First-principles data

With PBEsol, we obtain for Cu4Ni2Sn3Sb3 (space group R32) (+1% biaxial strain in the (11-20) plane) (remark: without LO-TO splitting) a highest Γ-point phonon frequency of 238 cm⁻¹.

With PBEsol+D3(BJ), we obtain for Cs3H2F (space group Immm) an average volume per atom of 27.1 Å^3/atom.

With MGGAC, we obtain for ZrFe2Si2 (space group I4/mmm) (on the lattice of GdFe2Si2) a density of electronic states g(E) within roughly 0.2 eV on either side of the Fermi level of 0.594 states/eV per atom.

With HSE06, we obtain for ScInAl2N4 (space group C2/m) a formation energy per atom of -1.00 eV per atom.